First-principles data

W₂ScCuO₈ (P2, #3) by GGA-PBEsol → mean bond length between the Sc site and its 6 nearest neighbours 2.097 Å